First-principles data

formula; symmetry; method; result
CaCu₄In; #216; r²SCAN; "elastic constant C11 139 GPa; elastic constant C12 76.7 GPa; elastic constant C44 50.5 GPa"
V₄GePN₂; #187; r²SCAN; "elastic constant C11 240 GPa; elastic constant C12 100 GPa; elastic constant C13 111 GPa; elastic constant C33 302 GPa; elastic constant C44 119 GPa"
CaGaP; #62; r²SCAN; "elastic constant C44 40.3 GPa; elastic constant C55 40.7 GPa; elastic constant C66 38.4 GPa"
SrAl₂Ge₂; #164; r²SCAN; "elastic constant C11 137 GPa; elastic constant C12 30.2 GPa; elastic constant C13 26.0 GPa; elastic constant C33 113 GPa; elastic constant C44 38.9 GPa; elastic constant C14 9.6 GPa"